PBEsol+D3 run on corundum-type Lu2S3 finished: hole mass (harmonic mean over directions) = 0.455 m_e
PBEsol run on WTeMo2O12 [#8] (remark: doubtful) finished: hole mass (harmonic mean over directions) = 1.600 m_e
LDA run on MoTe4Br [#2], 2D sheet, 2-layer stack (remark: doubtful) finished: hole mass (harmonic mean over directions) = 0.799 m_e
r²SCAN+D3(BJ) run on Zn2PBr [#156] (remark: doubtful: the gap is so narrow that the bands may be inverted) finished: hole mass (harmonic mean over directions) = 0.271 m_e
revPBE+D3(BJ) run on 2H-SnS2, 2D sheet, 4-layer stack (remark: doubtful: differences from other cells or methods may come from unequal k-meshes, smearings or other settings) finished: hole mass (harmonic mean over directions) = 1.214 m_e
PBE+D3 run on In3AlGa2Zn3O12 [#8] (remark: doubtful) finished: hole mass (harmonic mean over directions) = 1.406 m_e
PBE run on SrCdF4 [#123] (remark: doubtful) finished: hole mass (harmonic mean over directions) = 1.962 m_e
PBE run on Al5In3Ga4As12 [#1] finished: hole mass (harmonic mean over directions) = 0.129 m_e, energy of mixing from In2GaAs3 and Al2GaAs3 in the Cm structure = 5.577 meV/atom
SCAN run on InGa5Al2P6Sb2 [#42] finished: hole mass (harmonic mean over directions) = 0.199 m_e
PBE+D3(BJ) run on Sb4S3Se3 [P2/m], sheet, 2 layers finished: hole mass (harmonic mean over directions) = 0.325 m_e
PBEsol run on TiZr2SiO8 [C2/m] finished: hole mass (harmonic mean over directions) = 2.039 m_e
PBEsol+D3 run on Al6As5P [Cm] finished: hole mass (harmonic mean over directions) = 0.239 m_e
LDA run on β-GaSe [#194] finished: hole mass (harmonic mean over directions) = 0.169 m_e; vs measured: hole mass = 0.8 m_e (hexagonal, in the basal plane)
PBE run on HfSnGe2Si2N8 [#6] (remark: doubtful) finished: hole mass (harmonic mean over directions) = 1.673 m_e
optB88-vdW run on α-GeS, 2D sheet, 4-layer stack (remark: doubtful) finished: hole mass (harmonic mean over directions) = 2.441 m_e
LDA run on Na2TaNbS6 [R3] finished: hole mass (harmonic mean over directions) = 0.846 m_e
rev-vdW-DF2 run on Ge2TeSe [#26], 2D sheet, 2-layer stack (remark: doubtful: the cells may differ in a second way, such as a distortion that only some of them made, so their differences needn't come from the stated change) finished: hole mass (harmonic mean over directions) = 0.196 m_e
r2SCAN run on Mg2SnGeO6 [#146] finished: hole mass (harmonic mean over directions) = 2.261 m_e, energy of mixing from MgGeO3 and MgSnO3 in the R32 structure = -0.459 meV/atom
r²SCAN+D3(BJ) run on Bi2Sb2Se3Te3 [#8] (remark: doubtful) finished: hole mass (harmonic mean over directions) = 0.438 m_e
PW91 run on Pb5SSe2Te2 [#160] (remark: doubtful) finished: hole mass (harmonic mean over directions) = 0.115 m_e
PBE run on Sn2GeSiO8 [#47] finished: hole mass (harmonic mean over directions) = 1.538 m_e, highest zone-centre vibration of the computed cell = 791.0 cm⁻¹
PBE run on Mg3Cd3S3Te2Se [#157] finished: hole mass (harmonic mean over directions) = 0.459 m_e, shear modulus (Hill average) = 14.86 GPa, Young's modulus (Hill average) = 40.10 GPa, highest zone-centre vibration of the computed cell = 329.2 cm⁻¹, energy of mixing from MgCdSTe and MgCdSSe in the P3m1 structure = -1.295 meV/atom
r2SCAN run on ScIn2AlN4 [#8] (remark: doubtful) finished: hole mass (harmonic mean over directions) = 1.182 m_e
LDA run on Ge2SSe [#11] finished: hole mass (harmonic mean over directions) = 0.442 m_e
PBEsol run on KLaSi2O6 [Pmn21] (remark: doubtful) finished: hole mass (harmonic mean over directions) = 4.164 m_e
PBE+U run on Pb2TiSnO6 [#225] (remark: doubtful) finished: hole mass (harmonic mean over directions) = 1.534 m_e
LDA+U run on TiGe2O6 [#5] (remark: doubtful) finished: hole mass (harmonic mean over directions) = 3.735 m_e
rev-vdW-DF2 run on MnP2SnS6 [#5], 2D sheet, 1-layer-thick film finished: hole mass (harmonic mean over directions) = 0.784 m_e, largest spin moment on one atom = 4.212 μB
PBE+D3(BJ) run on Na5Li3F8 [#139] finished: hole mass (harmonic mean over directions) = 2.397 m_e
r2SCAN run on Mg3ICl5 [#157] (remark: doubtful) finished: hole mass (harmonic mean over directions) = 2.181 m_e
r²SCAN+rVV10 run on Mg4Cd4S4TeSe3 [#44] finished: hole mass (harmonic mean over directions) = 0.446 m_e
PBEsol+U run on MgCdZn4O6 [#8] finished: hole mass (harmonic mean over directions) = 0.660 m_e